Task: estimate the PBEsol result for tetragonal Sc₄CoNi₃ (110) in P4/mmm (11.0 Å film).
Answer: largest local spin magnetic moment μ_spin 0.000 μ_B

Task: estimate the PBEsol result for rhombohedral GdAlH₆ in R-3m.
Answer: largest local spin magnetic moment μ_spin 6.765 μ_B

Task: estimate the r2SCAN result for rhombohedral Na₂MnSnBr₆ in R3.
Answer: largest local spin magnetic moment μ_spin 4.601 μ_B

Task: estimate the HISS result for a Re_Zr center in orthorhombic zirconia in Pca2₁ (1 in 8) (remark: doubtful: differences from other cells or methods may come from unequal k-meshes, smearings or other settings).
Answer: largest local spin magnetic moment μ_spin 1.803 μ_B

Task: estimate the r2SCAN result for monoclinic Ba₂UCu₂S₅ in C2/m.
Answer: largest local spin magnetic moment μ_spin 2.077 μ_B

Task: estimate the PBEsol+SOC result for beta2-Na₂UF₆ (remark: doubtful: the moment doesn't fit the electron count, so bands are partly filled on this k-mesh).
Answer: largest local spin magnetic moment μ_spin 1.570 μ_B and largest magnitude of the atomic orbital moment μL 2.868 μ_B

Task: estimate the LDA+U result for RbCrC2O6 in R-3.
Answer: largest local spin magnetic moment μ_spin 2.904 μ_B

Q: What does HSE06 give for monoclinic Cu₂AgNi₃O₆ in C2/m?
A: The largest local spin magnetic moment μ_spin is 1.199 μ_B.

Q: What does PBEsol give for a W_In center in thortveitite-type indium disilicate (1 in 6) (remark: doubtful: two programs disagree under PBEsol)?
A: The largest local spin magnetic moment μ_spin is 1.434 μ_B.

Task: estimate the HSE06 result for orthorhombic LaFe₂AlO₆ (100) in Imm2 (8.4 Å film).
Answer: largest local spin magnetic moment μ_spin 4.118 μ_B

Q: What does HSE06 give for rhombohedral vanadium(III) sulfide (11-20) in R-3c (11.2 Å film)?
A: The largest local spin magnetic moment μ_spin is 1.944 μ_B.

Task: estimate the PBEsol+SOC result for a Pd_Ta center in orthorhombic lanthanum tantalate in Cmc2₁ (25% Pd) (remark: doubtful: the cells may be in different spin or electronic states, so their differences needn't come from the stated change).
Answer: largest local spin magnetic moment μ_spin 0.456 μ_B